Relaxed structures from a DFT study of N on O's site near the interface of amorphous HfO2 on amorphous InGaZn4O7

They can include metastable forms and reference structures, such as a clean host or a free molecule. Learned potentials proposed many of the starting structures, and made any amorphous part.

A periodic cell (Ga22Hf80In22NO313Zn88, net moment 1 μB), relaxed in HSE06:
526
Lattice="11 11 0 -11 11 0 0 0 26.5684" pbc="T T T"
O -6.591 8.62 0.1
O 4.37 8.621 0.122
O -0.053 7.113 0.543
O 2.947 6.482 0.643
O 2.959 17.489 0.643
O -0.05 18.106 0.557
In 1.478 2.522 0.849
In 1.47 13.517 0.85
N -1.284 20.568 0.811
O -4.204 8.973 0.887
O 6.736 8.974 0.923
O -1.276 9.497 0.877
Zn -3.654 7.102 1.095
Zn 0.166 10.79 1.05
Zn -3.669 18.122 1.091
Zn 0.19 21.787 1.076
O -4.823 5.545 1.309
O -4.835 16.555 1.313
Zn -8.12 8.392 1.388
Zn 2.849 8.374 1.422
Zn -5.087 12.8 1.41
Zn 5.893 12.802 1.423
O 1.295 4.484 1.462
O -9.096 9.989 1.511
O 1.855 9.969 1.524
O -5.823 10.984 1.495
O 5.145 10.991 1.519
O 1.309 15.484 1.464
In -3.001 10.518 1.551
In 7.977 10.515 1.597
Zn 4.421 17.012 1.943
O -0.12 1.617 2.028
Zn 4.415 6.038 1.96
O -0.132 12.593 2.019
Zn -0.826 7.918 2.178
Zn -7.65 11.092 2.175
Zn 3.311 11.076 2.179
Zn -0.785 18.796 2.209
O -3.173 12.437 2.274
O 7.788 12.45 2.315
Zn -5.435 9.179 2.463
Zn 5.517 9.166 2.502
O -8.365 12.885 2.478
O 2.618 12.881 2.484
O -5.593 14.224 2.592
O 5.372 14.256 2.573
O -2.111 4.119 2.698
Zn -4.089 4.365 2.704
O -2.109 15.126 2.698
Zn -4.09 15.378 2.696
Ga -1.703 2.356 2.765
O -2.567 7.238 2.779
O -6.727 7.829 2.821
Ga -1.695 13.366 2.763
O -2.56 18.239 2.775
O 4.221 7.819 2.867
Zn 1.476 5.179 3.209
Zn 1.489 16.175 3.217
O 3.459 5.434 3.616
O -3.934 9.965 3.561
O 7.039 9.953 3.581
O 3.461 16.462 3.624
Zn 0.987 1.866 3.721
O 0.114 6.506 3.665
Zn 0.985 12.857 3.726
In -7.257 14.226 3.735
In 3.734 14.225 3.744
O 0.118 17.5 3.665
O -0.741 9.169 3.924
O -0.717 20.149 3.887
O -6.997 10.572 4.018
O 3.983 10.586 4.028
In -1.959 5.698 4.127
In -1.978 16.693 4.145
O 1.733 3.543 4.44
Zn -2.788 8.651 4.394
Zn 8.216 8.664 4.407
Zn -5.203 11.226 4.399
Zn 5.783 11.237 4.396
O 1.732 14.545 4.445
O -1.039 1.867 4.502
O -1.039 12.881 4.499
Ga 3.703 18.128 4.509
O -3.918 4.885 4.626
Ga 3.635 7.072 4.58
O 2.188 8.35 4.61
O -3.93 15.885 4.624
O 2.216 19.342 4.609
Zn -0.865 10.941 4.723
Zn 10.149 10.927 4.707
Ga 0.399 7.949 4.781
Ga 0.424 18.945 4.782
O -5.988 13.08 5.043
O 5.018 13.089 5.041
O -9.717 11.304 5.098
O 1.275 11.31 5.104
Ga -8.251 10.04 5.18
Ga 2.733 10.035 5.183
Zn -4.644 14.372 5.502
Zn 6.367 14.375 5.507
O -2.722 7.193 5.668
O -5.938 7.411 5.692
O 5.047 7.402 5.702
O -2.729 18.191 5.664
Zn 1.04 4.684 5.921
O -0.963 4.957 5.863
Zn 1.022 15.665 5.942
O -0.978 15.951 5.867
Zn -1.433 3.056 6.094
Zn -4.477 6.151 6.092
O -2.086 10.447 6.134
O 8.908 10.424 6.104
Zn -1.442 14.051 6.104
Zn -4.489 17.151 6.093
O 2.359 6.079 6.306
O -4.976 10.864 6.386
O 6.015 10.862 6.386
O 2.29 17.043 6.401
O 0.073 7.933 6.582
O 0.056 18.939 6.569
Ga 1.188 1.347 6.654
Ga 1.189 12.339 6.664
O -3.237 13.434 6.749
O 7.771 13.426 6.741
Zn -5.64 9 6.772
Zn 5.358 8.995 6.763
Zn -6.33 12.307 6.774
Zn 4.675 12.316 6.774
O 0.458 2.987 6.928
O 3.302 9.518 6.894
O -7.665 9.553 6.887
Ga 7.692 11.515 6.941
O 0.445 13.972 6.94
O -5.642 15.523 6.903
O 5.357 15.526 6.905
Ga -3.312 11.524 6.959
In -1.541 6.568 7.324
In -1.547 17.57 7.325
Zn -0.821 9.566 7.369
O 2.858 12.137 7.416
O -8.149 12.151 7.419
Zn -0.822 20.571 7.365
Zn 3.7 5.3 7.502
Zn 3.693 16.286 7.508
Zn 1.981 7.643 7.569
Zn 1.932 18.586 7.621
O 0.129 0.284 7.721
O 0.15 11.267 7.739
O -3.37 5.539 7.997
O -3.372 16.539 7.996
O -4.658 8.352 8.373
O 6.343 8.351 8.367
In -4.421 14.671 8.433
In 6.58 14.673 8.436
Ga -8.33 10.455 8.472
Ga 2.665 10.457 8.481
O -5.753 13.029 8.506
O 5.249 13.031 8.507
Zn 0.643 3.892 8.723
O -0.326 5.575 8.736
O 7.71 11.263 8.749
Zn 0.648 14.892 8.733
O -0.322 16.579 8.735
O -1.609 8.392 8.754
O -3.296 11.27 8.765
O -1.605 19.394 8.751
O 1.472 20.073 8.838
O 2.608 4.149 8.915
O 3.504 6.893 8.868
O 1.483 9.07 8.862
O 2.61 15.137 8.936
O 3.505 17.891 8.893
Zn 3.33 13.35 9.224
Zn -7.677 13.356 9.212
Ga 0.257 0.921 9.451
Zn -6.366 8.358 9.489
Zn 4.635 8.359 9.481
Ga 0.26 11.92 9.463
In -4.259 6.468 9.622
O -6.803 10.254 9.608
O 4.2 10.256 9.605
Zn -5.258 11.544 9.624
Zn 5.751 11.538 9.613
In -4.26 17.468 9.62
O -0.301 2.589 9.818
In 7.708 9.347 9.803
In -3.297 9.35 9.809
O -8.947 11.762 9.838
O 2.059 11.771 9.845
O -0.303 13.588 9.822
O -5.642 15.905 10.04
O 5.366 15.899 10.046
In -0.065 8.937 10.287
In -0.059 19.944 10.291
O -0.869 10.869 10.398
O 10.127 10.873 10.391
Zn -2.745 12.362 10.442
Zn 8.265 12.358 10.431
O -3.632 14.131 10.407
O 7.375 14.126 10.405
In 3.311 5.513 10.462
Ga -0.726 5.926 10.467
In 3.319 16.504 10.474
Ga -0.725 16.93 10.466
O -2.571 6.122 10.885
O -4.934 7.992 10.874
O 6.069 7.996 10.867
O -2.57 17.125 10.883
O -6.924 13.094 11.043
O 0.51 7.131 11.081
O -4.095 10.988 11.098
O 6.914 10.987 11.09
O 4.086 13.089 11.054
O 0.518 18.133 11.071
Zn 5.58 14.348 11.374
Zn -5.431 14.356 11.369
O -2.07 8.869 11.49
In -7.668 10.985 11.538
In 3.338 10.986 11.541
O -2.064 19.869 11.487
Zn -2.575 4.272 11.639
Zn -2.576 15.276 11.638
O -0.576 4.559 11.715
O -0.577 15.563 11.714
Zn -0.234 2.631 11.776
Zn -0.235 13.634 11.78
O -9.4 9.809 11.935
O 1.604 9.819 11.944
O 2.306 4.613 12.085
O 3.709 6.933 12.056
O 2.303 15.608 12.091
O 3.712 17.916 12.082
Zn 2.052 7.967 12.17
Zn -1.575 10.62 12.244
Zn 9.421 10.621 12.242
Zn 2.055 18.958 12.171
O -1.919 12.603 12.295
O 9.081 12.602 12.295
Zn -8.252 13.678 12.401
Zn 2.752 13.676 12.406
Zn -2.698 7.391 12.553
Ga -5.835 7.954 12.587
Ga 5.165 7.957 12.578
O -6.288 9.743 12.591
O 4.72 9.747 12.59
Zn -2.699 18.394 12.551
Zn -4.63 10.79 12.948
Zn 6.376 10.792 12.941
O 1.023 1.839 12.973
O 1.023 12.843 12.976
Zn 0.547 5.463 13.079
Zn 0.552 16.456 13.08
O -5.857 15.02 13.173
O 5.146 15.019 13.174
O -4.455 7.035 13.431
O 6.542 7.036 13.425
O -7.278 11.945 13.456
O 3.721 11.945 13.464
O -2.821 4.105 13.562
Zn 3.476 5.106 13.638
O -2.822 15.106 13.56
Zn 3.482 16.114 13.634
Zn -9.954 10.867 13.694
Zn 1.05 10.868 13.697
O 1.395 7.129 13.78
O -4.461 12.625 13.785
O 6.541 12.623 13.782
O 1.389 18.127 13.781
O -1.445 6.662 13.886
O -0.797 9.977 13.882
Ga -2.733 13.278 13.863
Ga 8.269 13.277 13.863
O -1.45 17.665 13.886
O -0.798 20.977 13.88
Zn -4.51 5.091 13.982
Zn -4.511 16.093 13.979
Zn -0.253 8.127 14.34
O -3.832 9.598 14.289
O 7.17 9.598 14.285
Zn -0.257 19.127 14.34
O 2.95 3.202 14.403
O 2.955 14.205 14.408
O -0.074 4.271 14.639
Zn -6.928 10.268 14.611
Zn 4.074 10.268 14.613
O -0.075 15.271 14.641
O -6.486 8.209 14.726
O 4.514 8.208 14.723
Hf -6.196 13.241 14.681
Hf 4.807 13.241 14.682
O -8.817 9.73 14.896
O 2.185 9.732 14.903
Hf 1.131 2.694 14.985
Hf 1.133 13.696 14.985
O -1.702 12.532 15.184
O 9.3 12.533 15.186
Hf -1.722 5.264 15.356
O 3.098 5.761 15.45
Hf 2.577 7.72 15.427
Hf -2.258 10.332 15.379
Hf 8.741 10.334 15.378
Hf -1.723 16.265 15.354
O 3.099 16.763 15.447
Hf 2.574 18.721 15.425
Hf -4.491 7.852 15.532
Hf 6.507 7.852 15.529
O -3.732 5.9 15.618
O -10.029 11.86 15.595
O 0.971 11.863 15.598
O -3.735 16.901 15.615
O -6.231 11.696 16.018
O 4.771 11.698 16.021
O -5.906 14.773 16.041
O 5.101 14.776 16.04
O -2.527 8.351 16.112
O -2.529 19.353 16.112
O -2.808 3.768 16.237
O 0.645 7.947 16.162
O -2.809 14.769 16.235
O 0.643 18.952 16.163
O -0.75 10 16.623
O -3.464 11.465 16.553
O 7.535 11.467 16.552
O -0.754 21.003 16.623
O 1.822 3.313 16.808
O 1.822 14.317 16.809
Hf -9.696 10.28 16.866
Hf 1.306 10.281 16.868
O -5.614 6.575 17.016
O 5.385 6.574 17.016
O -5.128 9.107 17.009
O 5.871 9.107 17.007
Hf 3.378 4.628 17.128
O -1.181 6.031 17.137
Hf 3.38 15.631 17.124
O -1.182 17.035 17.134
O -8.101 8.77 17.193
O 2.901 8.768 17.196
Hf -2.273 13.075 17.224
Hf 8.726 13.074 17.228
Hf -4.408 4.716 17.376
Hf -4.409 15.715 17.375
Hf -0.904 8.04 17.467
Hf -0.909 19.043 17.466
Hf -5.155 11.074 17.668
Hf 5.846 11.073 17.668
O -0.756 3.51 18.057
O -9.066 11.702 18.076
O 1.934 11.705 18.078
O -0.758 14.513 18.057
Hf -6.526 7.929 18.186
Hf 4.476 7.927 18.188
O -0.856 1.035 18.299
O 2.979 6.224 18.321
O -0.856 12.036 18.296
O -3.765 13.854 18.326
O 7.238 13.861 18.332
O 2.977 17.225 18.316
Hf 0.9 2.304 18.515
Hf 0.899 13.308 18.513
O -6.121 15.258 18.499
O 4.879 15.261 18.496
O 0.323 9.396 18.644
O 0.318 20.399 18.646
O -3.323 5.809 18.746
O -3.325 16.8 18.74
O -2.252 8.662 18.918
O -2.256 19.663 18.919
O -6.27 9.879 18.966
O 4.733 9.879 18.967
O -3.514 11.281 19.012
O 7.491 11.286 19.012
O 2.316 3.797 19.206
Hf -1.454 5.09 19.19
O -5.918 12.483 19.211
O 5.085 12.484 19.209
O 2.315 14.798 19.208
Hf -1.457 16.094 19.189
O 0.309 6.864 19.339
O 0.309 17.866 19.342
Hf -1.647 10.604 19.566
Hf 9.357 10.603 19.568
O -5.367 7.422 19.831
O 5.635 7.428 19.838
Hf 1.848 5.674 20.08
Hf -6.822 14.221 20.089
Hf 4.181 14.223 20.085
Hf 1.849 16.676 20.079
Hf -3.341 7.677 20.288
Hf 7.658 7.693 20.305
Hf -3.803 12.976 20.314
Hf 7.199 12.975 20.32
O -2.353 3.62 20.377
Hf 1.061 8.758 20.369
O -2.356 14.624 20.371
Hf 1.063 19.759 20.368
O 0.625 1.989 20.518
O 0.621 12.995 20.517
O 2.753 7.564 20.623
O -8.609 10.301 20.566
O 2.389 10.302 20.564
Hf -6.652 10.962 20.556
Hf 4.345 10.965 20.553
O 2.756 18.565 20.618
O -0.059 4.667 20.723
O -0.063 15.672 20.727
O -2.025 12.114 20.844
O -2.015 6.393 20.921
O 8.977 12.11 20.85
O -2.02 17.399 20.924
O -0.131 10.332 21.049
O -5.111 14.405 21.104
O 5.89 14.406 21.104
O -0.127 21.329 21.055
O 3.561 4.981 21.189
O -7.676 12.656 21.181
O 3.32 12.659 21.173
O 3.567 15.986 21.182
O -2.655 9.506 21.283
O 8.348 9.507 21.284
O -4.848 11.51 21.428
O 6.147 11.51 21.429
Hf -0.992 2.723 21.571
Hf -0.999 13.728 21.569
Hf -6.311 7.378 21.665
Hf 4.684 7.386 21.67
Hf -9.425 11.702 21.839
Hf 1.572 11.706 21.831
O -6.284 9.434 21.887
O 4.697 9.443 21.898
O -0.052 7.979 22.062
O -0.046 18.982 22.067
O -4.29 7.969 22.15
O 6.698 7.991 22.165
O 1.398 5.937 22.307
O 1.405 16.941 22.306
Hf -0.778 5.882 22.452
Hf -0.773 16.884 22.45
O -5.27 5.876 22.643
O 5.741 5.883 22.639
Hf -4.399 10.027 22.702
Hf 6.568 10.044 22.733
O -3.15 13.532 22.658
O 7.841 13.522 22.664
Hf -1.117 9.854 22.844
Hf -1.136 20.855 22.839
O -0.162 1.152 22.941
O -0.16 12.156 22.939
O 1.731 3.262 22.974
O -9.352 9.722 23.01
O 1.616 9.722 23.001
O 1.741 14.266 22.978
Hf -4.463 15.066 22.961
Hf 6.54 15.062 22.963
Hf 2.952 4.684 23.14
Hf 2.964 15.686 23.134
O -0.706 3.937 23.189
O -0.699 14.939 23.19
O -2.73 5.485 23.419
O 3.556 7.273 23.356
O -2.728 16.485 23.424
O 3.559 18.275 23.356
Hf 1.527 7.706 23.457
O -2.718 10.882 23.548
Hf 1.533 18.713 23.458
O 8.27 10.875 23.564
O -6.383 14.485 23.625
O 4.621 14.478 23.627
O -2.17 8.269 23.783
O -8.653 11.999 23.785
O 2.355 11.993 23.773
O -2.173 19.256 23.777
Hf -3.888 7.071 24.088
Hf -3.899 18.07 24.089
O -5.269 11.598 24.229
O 5.724 11.584 24.227
Hf 0.543 2.461 24.49
O -0.045 6.72 24.47
O -4.937 8.89 24.483
O 6.045 8.884 24.509
Hf 0.542 13.468 24.485
O -0.025 17.701 24.474
Hf -3.243 12.507 24.634
O -0.224 9.667 24.734
Hf 7.751 12.501 24.656
O -0.222 20.651 24.715
Hf -6.944 12.887 24.849
Zn -1.86 4.131 24.882
O 2.452 5.683 24.855
Hf 4.055 12.883 24.85
Zn -1.863 15.138 24.879
O 2.475 16.665 24.863
Hf -9.162 10.432 24.999
Hf 1.834 10.434 24.987
O -3.825 14.575 24.952
O 7.183 14.574 24.957
O -1.46 2.092 25.097
O -1.459 13.106 25.093
O -5.4 6.119 25.249
O 5.587 6.119 25.249
O 2.14 8.416 25.269
O 2.143 19.407 25.281
Hf -7.086 7.162 25.454
Hf 3.9 7.167 25.462
O 2.4 2.908 25.596
Hf -1.151 8.094 25.637
O 2.396 13.895 25.601
Hf -1.151 19.07 25.62
O -0.013 4.103 25.729
O -7.331 11.021 25.735
O 3.658 11.024 25.746
O -0.007 15.105 25.736
O -2.805 6.989 25.899
O -2.814 17.98 25.901
Hf -5.43 10.191 26.038
O 0.816 11.878 26.046
O 0.829 0.883 26.052
Hf 5.552 10.181 26.073
O -3.705 11.389 26.296
O 7.269 11.395 26.322
Zn -5.096 15.406 26.252
Zn 5.913 15.4 26.253
Hf 1.087 5.64 26.394
O -5.891 13.606 26.367
O 5.113 13.602 26.362
Hf 1.102 16.636 26.39
